First-principles data

At the HSE06+D3(BJ) level, the point defect Ta_Hf (next to 3 Se and 3 Te) in Hf3Se4Te4Ti (P3m1, no. 156) (site fraction 1/9) (remark: doubtful: it includes the strain energy of another functional's geometry) shows a ΔE_sub of 2.17 eV.
At the DFT-HSE06 level, an Ag2Au3In(100) slab (Pmmn, no. 59) (9.6 Å thick film) (remark: doubtful: it includes the strain energy of another functional's geometry) shows a γ_surf of 0.73 J/m².
At the DFT-PBEsol level, an O4SiTi(001) slab (P21/c, no. 14) (9.5 Å thick film) shows a γ_surf of 1.16 J/m².
According to DFT-HSE06, a NiTa8(110) slab (I4/mmm, no. 139) (20.2 Å thick film) has a work function φ of 4.95 eV.
At the DFT-r2SCAN level, the point defect Ta_Mo in MoNbTi (P3m1, no. 156) (site fraction 1/9) shows a ΔE_sub of 0.29 eV.
At the DFT-r2SCAN level, the point defect In_Cu in orthorhombic CuLa2O4 (site fraction 1/4) shows a density of states within about 0.4 eV of the Fermi energy of 0.089 states/eV per atom.
At the DFT-HSE06 level, Zn4SeSTe2 (I-4) shows a theoretical bandgap of 2.27 eV.
At the DFT-HSE06 level, the point defect V_Rb (q = 0) in Cs3Cu2P2Rb (Pm, no. 6) (supercell of 32 atoms) (remark: doubtful: the moment doesn't fit the electron count, so bands are partly filled on this k-mesh) shows a theoretical largest energy gap near the Fermi level of 1.504 eV, a theoretical ε(lowest unoccupied) − ε(highest occupied) of 0.000 eV, a total magnetic moment per cell of 0.750 Bohr magnetons and a largest atomic spin magnetic moment of 0.141 Bohr magnetons.
According to DFT-HSE06, the point defect La_Ti (7-fold site) in Se4Ti5 (I4/m, no. 87) (dopant: La, 20%) has a density of states within about 0.4 eV of the Fermi energy of 0.646 states/eV per atom.
According to DFT-PBEsol, a Lu2S2Te(010) slab (Immm, no. 71) (13.1 Å thick film) has an IP of 5.38 eV.
According to DFT-r2SCAN, As3Sb2TeY6 (P-1, no. 2) has a lattice parameter a of 4.231 Å, a lattice parameter b of 8.529 Å and a c-axis lattice parameter of 9.513 Å.
According to DFT-r2SCAN, La2Pt4AuSn3 (P-4m2) has a density of states within about 0.4 eV of the Fermi energy of 0.560 states/eV per atom.
According to DFT-PBEsol, a RhRu5(100) slab (C2/m, no. 12) (12.3 Å thick film) has a work function φ of 5.19 eV.
At the DFT-PBEsol level, the point defect C_i (q = 0) in ScSn2Zr3 (P-4m2, no. 115) (24 atoms per supercell, pure elements as reference) shows a defect formation energy of -0.74 eV.
According to DFT-PBEsol, the point defect Mn_Pt in PtSiTi (Pnma, no. 62) (site fraction 1/8) (remark: doubtful: the moment doesn't fit the electron count, so bands are partly filled on this k-mesh) has a total magnetic moment per cell of 1.441 Bohr magnetons and a largest atomic spin magnetic moment of 1.259 Bohr magnetons.
At the DFT-r2SCAN level, Al2As3In (Cmc21, no. 36) shows a directionally averaged hole effective mass (harmonic mean) of 0.265 m_e, a Voigt–Reuss–Hill shear modulus of 38.18 GPa, an E_Hill of 96.83 GPa, a ΔH_mix relative to InAs (P63mc) and AlAs (P63mc) of -0.822 meV atom⁻¹, an isotropic Poisson ratio (VRH) of 0.268 and a Vickers hardness predicted by an empirical model of 5.765 GPa.